Simulation summary

Within a collision-limit estimate on r2SCAN-D4//PBE0-D3(BJ), the gas-phase reaction MoF2(OH)3 → MoF2(OH)2 + OH (remark: not checked against measurements) is found to have a log10 of an upper bound on the high-pressure rate constant in s⁻¹ at 200 °C of -20.8, a log10 of an upper bound on the high-pressure rate constant in s⁻¹ at 300 °C of -13.9 and a log10 of an upper bound on the high-pressure rate constant in s⁻¹ at 400 °C of -9.1.
Within a collision-limit estimate on CCSD(T)//PBE0-D3(BJ), the gas-phase reaction HfCpCl3 → HfCl3 + Cp (remark: not checked against measurements) is found to have a log10 of an upper bound on the high-pressure rate constant in s⁻¹ at 200 °C of -27.5, a log10 of an upper bound on the high-pressure rate constant in s⁻¹ at 300 °C of -19.2 and a log10 of an upper bound on the high-pressure rate constant in s⁻¹ at 400 °C of -13.3.
the gas-phase reaction ZnCl2(py) → ZnCl2 + pyridine (py: pyridine) was studied in a collision-limit estimate on ωB97M(2)//PBE0-D3(BJ) (remark: not checked against measurements), where its log10 of an upper bound on the high-pressure rate constant in s⁻¹ at 200 °C equals 5.3, its log10 of an upper bound on the high-pressure rate constant in s⁻¹ at 300 °C equals 7.4 and its log10 of an upper bound on the high-pressure rate constant in s⁻¹ at 400 °C equals 8.9.
Within a collision-limit estimate on ωB97M-V//PBE0-D3(BJ), the gas-phase reaction SbCl3(PMe3) → SbCl3 + PMe3 (remark: not checked against measurements; at the collision or kT/h limit) is found to have a log10 of an upper bound on the high-pressure rate constant in s⁻¹ at 300 °C of 13.1 and a log10 of an upper bound on the high-pressure rate constant in s⁻¹ at 400 °C of 13.1.